CsRb3I4 (space group Cmmm) by r2SCAN+rVV10 -> mh* (∥ c) 2.3 mₑ, hole effective mass along the a axis 2.4 mₑ, effective mass of holes in the b direction 2.8 mₑ
PdP2O6 (space group Pmna) by DFT (r2SCAN) -> effective mass of holes in the b direction 4.1 mₑ, mh* (∥ c) 4.9 mₑ
orthorhombic Ga4SrS7 (space group Pmn2_1, #31) by DFT (r2SCAN) -> effective mass of holes in the b direction 1.4 mₑ, mh* (∥ c) 2.0 mₑ, hole effective mass along the a axis 9.5 mₑ
orthorhombic AlGaCa2O5 (space group Ima2, #46) by DFT (r2SCAN) -> mh* (∥ c) 0.70 mₑ, effective mass of holes in the b direction 1.3 mₑ
monoclinic Sn2BaF6 (space group C2/c, #15) by DFT (r2SCAN) -> effective mass of holes in the b direction 1.4 mₑ, hole effective mass at 7° from the a* axis 1.5 mₑ, hole effective mass at 7 degrees from the crystallographic c direction 3.0 mₑ
CaIrO3-type MgNaF3 by DFT (r2SCAN) -> mh* (∥ c) 2.4 mₑ, hole effective mass along the a axis 8.2 mₑ, effective mass of holes in the b direction 17 mₑ
C10H12CdN10O4S2 (space group P21/c) by r2SCAN+rVV10 -> mh* (∥ c) 4.8 mₑ, effective mass of holes in the b direction 27 mₑ
La2NiCoO6 (space group P21/c) by r2SCAN+U -> hole effective mass mh* at 2° from [100] 0.57 mₑ, effective mass of holes in the b direction 0.59 mₑ, effective hole mass along a direction tilted 2° from the normal to the a–b plane 1.2 mₑ
Rb2MnI4 (space group P21/m) by r2SCAN+U+rVV10 -> effective mass of holes in the b direction 0.61 mₑ, hole effective mass at 6° from the a* axis 7.1 mₑ, hole effective mass at 6 degrees from the crystallographic c direction 18 mₑ
trigonal WInBiO6 (space group P-31c, #163) by DFT (r2SCAN) -> mh* (ab plane) 0.59 mₑ, mh* (∥ c) 0.53 mₑ
monoclinic NbGaSrO5 (space group C2/c, #15) by DFT (r2SCAN) -> mh* along [101] 2.2 mₑ, hole mass 6° off [10−1] 2.9 mₑ, effective mass of holes in the b direction 8.3 mₑ
triclinic MoZnO4 by DFT (r2SCAN) -> hole effective mass at 14° from the a* axis 9.3 mₑ, hole effective mass at 16 degrees from the crystallographic c direction 17 mₑ, hole mass mh at 6° off the b-axis 21 mₑ
monoclinic CdLi4Ge2S7 (space group Cc, #9) by DFT (r2SCAN) -> hole mass 5° off [101] 0.79 mₑ, hole effective mass at 23 degrees from the crystallographic c direction 3.8 mₑ, effective mass of holes in the b direction 6.4 mₑ
trigonal AgCoLi2H6 (space group P-3m1, #164) by DFT (r2SCAN) -> mh* (ab plane) 1.3 mₑ, mh* (∥ c) 0.83 mₑ
tetragonal HfS (space group I4_1md, #109) by DFT (r2SCAN) -> mh* (ab plane) 0.10 mₑ, mh* (∥ c) 0.37 mₑ
monoclinic K4U3O16As2 (space group P2_1/c, #14) by DFT (r2SCAN) -> hole effective mass along the a axis 3.9 mₑ